At the PET-OMat-S (machine-learned potential) level, Sc3Pt2In [P4/mmm, tetragonal] shows an elastic modulus C44 of 49.63 GPa, a νH of 0.321, an aggregate compressional wave velocity VP of 4.128 km s⁻¹, a polycrystalline shear wave velocity of 2.118 km s⁻¹ and a Debye temperature from elastic wave velocities of 261.7 K.

At the PET-OMat-S (machine-learned potential) level, RbFeF6 [R-3] (on the lattice of KFeF6) shows an elastic modulus C44 of 5.35 GPa, a νH of 0.325, an aggregate compressional wave velocity VP of 3.307 km s⁻¹, a polycrystalline shear wave velocity of 1.685 km s⁻¹ and a Debye temperature from elastic wave velocities of 226.8 K.

At the SevenNet-l3i5 (machine-learned potential) level, Ge4SSeTe2 [P4/mmm, tetragonal] shows an elastic modulus C44 of 19.41 GPa, a νH of 0.250, an aggregate compressional wave velocity VP of 4.143 km s⁻¹, a polycrystalline shear wave velocity of 2.392 km s⁻¹ and a Debye temperature from elastic wave velocities of 272.2 K.

According to SevenNet-l3i5 (machine-learned potential), Lu4Co2NiZn [R-3m, rhombohedral] has an elastic modulus C44 of 35.73 GPa, a νH of 0.369, an aggregate compressional wave velocity VP of 3.547 km s⁻¹, a polycrystalline shear wave velocity of 1.614 km s⁻¹ and a Debye temperature from elastic wave velocities of 205.3 K.

According to SevenNet-0 (machine-learned potential), InGa4Al2P7 [R3m, rhombohedral] has an elastic modulus C44 of 25.17 GPa, a νH of 0.326, an empirically predicted hardness HV of 4.330 GPa, an aggregate compressional wave velocity VP of 5.512 km s⁻¹, a polycrystalline shear wave velocity of 2.803 km s⁻¹ and a Debye temperature from elastic wave velocities of 335.8 K.

According to MACE-MPA-0 (machine-learned potential), InNi5 [P-62m] has an elastic modulus C44 of 60.00 GPa, a νH of 0.326, an aggregate compressional wave velocity VP of 5.059 km s⁻¹, a polycrystalline shear wave velocity of 2.570 km s⁻¹ and a Debye temperature from elastic wave velocities of 370.6 K.

According to MACE-MPA-0 (machine-learned potential), MgCo4Ga3 [P4/mmm] has an elastic modulus C44 of 101.7 GPa, a νH of 0.282, an aggregate compressional wave velocity VP of 5.603 km s⁻¹, a polycrystalline shear wave velocity of 3.089 km s⁻¹ and a Debye temperature from elastic wave velocities of 443.6 K.

At the PET-OMat-S (machine-learned potential) level, Sr2ZnGa [R3m] shows an elastic modulus C44 of 5.55 GPa, a νH of 0.281, an aggregate compressional wave velocity VP of 2.998 km s⁻¹, a polycrystalline shear wave velocity of 1.656 km s⁻¹ and a Debye temperature from elastic wave velocities of 168.3 K.

At the MACE-MPA-0 (machine-learned potential) level, VNb3Mo3Al [R3] shows an elastic modulus C44 of 95.59 GPa, a νH of 0.336, an aggregate compressional wave velocity VP of 5.863 km s⁻¹, a polycrystalline shear wave velocity of 2.915 km s⁻¹ and a Debye temperature from elastic wave velocities of 382.4 K.

At the SevenNet-l3i5 (machine-learned potential) level, InAl3NSb3 [R3m, rhombohedral] shows an elastic modulus C44 of 16.12 GPa, a νH of 0.382, an aggregate compressional wave velocity VP of 3.925 km s⁻¹, a polycrystalline shear wave velocity of 1.716 km s⁻¹ and a Debye temperature from elastic wave velocities of 193.8 K.

According to PET-OMat-S (machine-learned potential), Ti5VAlC3 [R3m, rhombohedral] has an elastic modulus C44 of 57.09 GPa, a νH of 0.266, an aggregate compressional wave velocity VP of 7.544 km s⁻¹, a polycrystalline shear wave velocity of 4.257 km s⁻¹ and a Debye temperature from elastic wave velocities of 599.2 K.

At the PET-OMat-S (machine-learned potential) level, Ba2Zn7Cd [P-4m2, tetragonal] (remark: doubtful: it relaxed to a cell whose proportions differ from the given one's by over 8%) shows an elastic modulus C44 of 20.59 GPa, a νH of 0.341, an aggregate compressional wave velocity VP of 3.066 km s⁻¹, a polycrystalline shear wave velocity of 1.505 km s⁻¹ and a Debye temperature from elastic wave velocities of 175.4 K.

According to MACE-MPA-0 (machine-learned potential), CrCu5 [P4/mmm, tetragonal] (remark: not the ground state) has an elastic modulus C44 of 77.00 GPa, a νH of 0.367, an aggregate compressional wave velocity VP of 4.537 km s⁻¹, a polycrystalline shear wave velocity of 2.078 km s⁻¹ and a Debye temperature from elastic wave velocities of 304.1 K.

According to PET-MAD-S 1.6 (machine-learned potential), Sr2PtCd [R3m, rhombohedral] has an elastic modulus C44 of 13.91 GPa, a νH of 0.348, an aggregate compressional wave velocity VP of 3.026 km s⁻¹, a polycrystalline shear wave velocity of 1.460 km s⁻¹ and a Debye temperature from elastic wave velocities of 147.5 K.

At the PET-OMAD-S (machine-learned potential) level, Ag3TlGa2S6 [I-4, tetragonal] (on the lattice of Ag3TlGa2Se6) shows an elastic modulus C44 of 27.07 GPa, a νH of 0.233, an aggregate compressional wave velocity VP of 3.464 km s⁻¹, a polycrystalline shear wave velocity of 2.044 km s⁻¹ and a Debye temperature from elastic wave velocities of 228.7 K.

According to MACE-MPA-0 (machine-learned potential), Cd4STe3 [R3m, rhombohedral] has an elastic modulus C44 of 10.05 GPa, a νH of 0.345, an aggregate compressional wave velocity VP of 3.150 km s⁻¹, a polycrystalline shear wave velocity of 1.531 km s⁻¹ and a Debye temperature from elastic wave velocities of 158.0 K.